Simulation summary

Q: What does r2SCAN+rVV10 give for BaSrSn2Bi (No. 44)?
A: The optical reflectivity R at 450 nm is 39 %, the optical reflectivity R at 550 nm is 42 %, the optical reflectivity R at 633 nm is 41 % and the optical reflectivity R at 650 nm is 41 %.

Task: estimate the r²SCAN result for Ca2CuAu2 (Immm).
Answer: shear elastic modulus 19.8 GPa, Young's modulus E 54.0 GPa, transverse contraction ratio 0.36, crystallographic density Dx 8.05 g/cm^3, B 65.5 GPa and universal anisotropy index A^U 3.2